DFT results

formula  system  method  remark  result
pristine Ru(0001)  reaction CoCp2 → C10H9Co* + H* (by C-H scission; CoCp2 = bis(cyclopentadienyl)cobalt) at a full inhibitor layer of (dimethylamino)trimethylsilane (bound by SiMe3(NMe2) → SiC5H14N* + ½ H2; 1.9 per nm²), supercell area of 1.57 nm²  optB88-vdW//r2SCAN+rVV10  not checked against measurements; the inhibitors move aside, over an unknown barrier  E(adsorbed products) − E(separated reactants) -0.98 eV
a-Al₂O₃ with an OH site density of 7.2 sites/nm²  reaction O-H* + MoO2Cl2 → O-MoO2Cl* + HCl at a full inhibitor layer of butylsilane (bound by SiH3(nBu) + H* → SiC4H11* + H2; 2.7 per nm²), less one molecule per cell,, supercell area of 1.11 nm²  r2SCAN+rVV10  an unconfirmed saddle; one patch of a glass that a learned potential made; the slab has a lower form  H–Cl distance between the reacting atoms in the transition state 1.51 Å; Mo–O distance between the reacting atoms in the transition state 2.19 Å; O–H distance between the reacting atoms in the transition state 1.27 Å; Mo–Cl distance between the reacting atoms in the transition state 3.00 Å